{"formula": "calcium hafnate", "sg": "R3c", "xc": "MACE-MPA-0 (machine-learned potential)", "cell volume per atom [Å^3/atom]": 13.3}
{"formula": "SrPb4Se5", "sg": "Immm", "xc": "MACE-MPA-0 (machine-learned potential)", "G_VRH [GPa]": 22.93, "VRH Young's modulus [GPa]": 58.55, "ν (Hill average)": 0.277, "longitudinal wave speed cL in a polycrystal [km/s]": 3.224, "isotropic aggregate VS [km/s]": 1.791, "Debye temperature ΘD from the average sound velocity [K]": 190.2}
{"formula": "BeZnTe2", "sg": "P-4m2", "case": "-0.75% uniaxial strain along [001]", "xc": "DFT-PBEsol", "static εr": 10.1}
{"formula": "Ga5Al3TeSe7", "sg": "P3m1", "case": "-1.5% biaxial strain in the (0001) plane", "xc": "rVV10", "lowest zone-center optical phonon frequency (negative if imaginary) [cm^-1]": 12.29}
{"formula": "Ag3Tl2BiO6", "sg": "C2/m", "case": "-0.8% biaxial strain in the (100) plane", "xc": "DFT-PBEsol", "remark": "without LO-TO splitting", "highest phonon wavenumber at q = 0 (without LO–TO splitting) [cm^-1]": 534}
{"formula": "MgO", "sg": "Fm-3m", "case": "-0.8% uniaxial strain along [110]", "measured": "unstrained MgO (Fm-3m): refractive index = 1.736 (visible spectrum)", "xc": "G0W0+BSE", "refractive index at 589 nm including excitonic effects": 1.770}
{"formula": "YIn2Ga2N5", "sg": "Imm2", "xc": "DFT-PBEsol", "isotropic aggregate VS [km/s]": 2.684, "Debye temperature ΘD from the average sound velocity [K]": 371.9}
{"formula": "Zn6S2TeSe3", "sg": "P1", "case": "-1.5% uniaxial strain along [001]", "xc": "DFT-r2SCAN", "remark": "without LO-TO splitting", "highest phonon wavenumber at q = 0 (without LO–TO splitting) [cm^-1]": 310}